First-principles data

Calculations on the Si-for-In substitution with H introduced near the bixbyite In₂O₃(001)/amorphous Al₂O₃ heterointerface (in bixbyite In₂O₃, 3.7 Å from interface 1) with HSE06 (remark: one site in one model; shallow levels aren't counted) yield a most stable charge state from the valence-band maximum to the conduction-band minimum of bixbyite In₂O₃ of 2 e.